Computed values

With r²SCAN, we obtain for Th<sub>4</sub>C<sub>3</sub>N (R-3m, No. 166) a bulk modulus B of 147 GPa.
With GGA-PBEsol, we obtain for ThSr<sub>2</sub>Si<sub>4</sub>O<sub>12</sub> (P4/nbm, No. 125) a bulk modulus B of 125 GPa.
Calculations on Be<sub>4</sub>ZnO<sub>5</sub> (I-4, No. 82) with r²SCAN yield a bulk modulus B of 206 GPa.
Calculations on TaMnO<sub>3</sub> (R-3, No. 148) with r²SCAN yield a bulk modulus B of 168 GPa.
With r²SCAN, we obtain for ordered BaSc<sub>2</sub>OsSn<sub>0.5</sub>Ge<sub>0.5</sub> (Pmma, No. 51) a bulk modulus B of 51 GPa.
Calculations on CrAl<sub>3</sub>O<sub>6</sub> (P2<sub>1</sub>/m, No. 11) with r2SCAN+U yield a bulk modulus B of 200 GPa.
Experimentally, Au (Fm-3m) has a bulk modulus of 173.2 GPa (298 K, isothermal). With r2SCAN+rVV10, we obtain for Au (P63/mmc) a bulk modulus B of 167 GPa.
Calculations on GaNaSi (P6<sub>3</sub>/mmc, No. 194) with GGA-PBEsol yield a bulk modulus B of 38 GPa.
With r²SCAN, we obtain for GaCoFe<sub>14</sub> (Cmmm, No. 65) a bulk modulus B of 176 GPa.
With r²SCAN, we obtain for Sc3Hf6Co8 (P4/m) a bulk modulus B of 129 GPa.
With r²SCAN, we obtain for CaZr(PO4)2 (Pnma) a bulk modulus B of 78 GPa.
With r²SCAN, we obtain for VNb<sub>4</sub>Si<sub>3</sub> (I4/mcm, No. 140) a bulk modulus B of 199 GPa.
Calculations on Rh<sub>3</sub>BiO<sub>6</sub> (C2/m, No. 12) with r²SCAN yield a bulk modulus B of 133 GPa.
With r2SCAN+rVV10, we obtain for Zn<sub>2</sub>CdTe<sub>3</sub> (Cc, No. 9) a bulk modulus B of 49 GPa.
Calculations on Cu3In(BO3)2 (R-3) with r²SCAN yield a bulk modulus B of 113 GPa.
With r²SCAN, we obtain for Mg<sub>3</sub>S<sub>2</sub>O<sub>12</sub>Se (Cmcm, No. 63) a bulk modulus B of 73 GPa.